PBEsol+D3(BJ) run on GeSeTe [C2/m], sheet, 2 layers finished: computed Eg = 0.00 eV
PBEsol run on SnSrLi2Se4 (100) surface [I-42m], film 10.5 angstroms in thickness finished: surface energy γ = 0.37 J/m^2
PBEsol run on Ti6PdSb [Pm-3] finished: E_form = -0.42 eV/atom
PET-OMat-S (machine-learned potential) run on ordered Sn0.4Ge0.6Te [Cm], neutral native Te interstitial, 40-atom host supercell, chemical potentials taken from the elemental phases finished: formation energy E_f = 1.95 eV
PBEsol run on Mg2GeSiO6 [P21/c] finished: atomic volume = 8.7 Å3/atom
rVV10 run on W3TaSe5Te3 [P3m1], neutral vacancy on the Te sublattice (site 1 of 3), 48-atom host supercell, chemical potentials taken from the elemental phases finished: formation energy E_f = 2.26 eV
N12 run on Ag2Au4Pd5 [P-1] (remark: doubtful) finished: electronic DOS in a window of about ±0.4 eV centered on the Fermi energy = 0.548 states/eV per atom
HSE06 run on Ti3Se4 [C2/m], (010) surface, 3.5 Å film (remark: doubtful: it includes the strain energy of another functional's geometry) finished: surface energy γ = 0.43 J/m^2
PET-OMat-S (machine-learned potential) run on Ga4PdLa (110) surface [Cmcm], film 8.3 angstroms in thickness finished: surface energy γ = 0.85 J/m^2
MS-B86bl run on Sr2Mg4Sn3Ge [C222] finished: electronic DOS in a window of about ±0.4 eV centered on the Fermi energy = 0.238 states/eV per atom
AM05 run on CuNiCoTi [P4mm] finished: computed Eg = 0.00 eV
SCAN run on B2 PdAl [Pm-3m], Sn substituting for Pd, 12.5% Sn finished: electronic DOS in a window of about ±0.4 eV centered on the Fermi energy = 0.223 states/eV per atom
r²SCAN run on Ni7Fe2 (0001) surface [P-31m], film 12.0 angstroms in thickness finished: surface energy γ = 2.00 J/m^2
MACE-MPA-0 (machine-learned potential) run on RhScAs [P-62m] finished: E_form = -1.13 eV/atom
TM run on BaFeP [P4/nmm], (100) surface, 9.5 Å film finished: work function φ = 2.71 eV
PBEsol run on Zn2Ni3Ti [P-3m1], Mg-on-Zn substitution (site 1 of 3), 1 of 12 replaced finished: electronic DOS in a window of about ±0.4 eV centered on the Fermi energy = 0.690 states/eV per atom